A Si vacancy (charge 0; 4.6 Å into the Si from the interface; nearest its centre are Si at 0.6 Å, Si at 2.0 Å and Si at 2.3 Å) in a stack of (001)Si/HfO2 structure was studied in PBEsol on HSE06 geometries (remark: atoms' shifts narrowly missed their lab check; one small model of the interface; atoms move off their sites; the defect has rebonded away from its first site), where its initial-state contribution to the defect-induced Si 2p binding-energy shift ΔEB of an individual atom 4.0 Å from the defect center (algebraically 2nd highest of 3 distinct shifts at that distance) equals -0.11 eV and its defect-induced initial-state Si 2p binding-energy shift for one atom 4.0 Å from the defect center (highest value among 3 site types at that distance) equals 0.16 eV.
Within PBEsol on HSE06 geometries, interstitial H (charge -1; 2.4 Å into the amorphous SiO2 from the interface; nearest its centre are H at 0.0 Å, H at 0.7 Å and O at 2.4 Å) in a stack of SiO2 on Si(111) (remark: atoms' shifts narrowly missed their lab check; one small model of the interface; a bond of the stack has broken) is found to have a defect-induced initial-state Si 2p CLS of a single atom at 3.8 Å from the centre of the defect of -0.17 eV.
Within PBEsol on r²SCAN geometries, Ti on Si's site (2.1 Å into the amorphous SiO2 from the electrode's outer plane; nearest its centre are Ti at 0.0 Å, O at 1.9 Å and O at 1.9 Å) in a stack of TiN(001)/a-SiO2/TiN(001) stack with 1.7 extra O atoms per nm² (remark: atoms' shifts narrowly missed their lab check; one small model of the interface) is found to have a defect-induced initial-state Si 2p CLS of a single atom at 3.4 Å from the centre of the defect of -0.15 eV, a defect-induced initial-state N 1s CLS of a single atom at 3.5 Å from the centre of the defect of 0.00 eV, a defect-induced initial-state O 1s CLS of a single atom at 3.5 Å from the centre of the defect of -0.03 eV and a defect-induced initial-state N 1s CLS of a single atom at 3.7 Å from the centre of the defect of 0.03 eV.
Within PBEsol on HSE06 geometries, interstitial H (charge +1; 1.5 Å into the amorphous SiO2 from the Si/SiO2 interface at the channel's lower face; nearest its centre are H at 0.0 Å, O at 1.0 Å and O at 2.0 Å) in a stack of film of HfO2 on SiO2-covered Si(110) (remark: atoms' shifts narrowly missed their lab check; one small model of the interface) is found to have a defect-induced initial-state Si 2p CLS of a single atom at 3.7 Å from the centre of the defect of 0.31 eV and a defect-induced initial-state O 1s CLS of a single atom at 3.8 Å from the centre of the defect of 0.23 eV.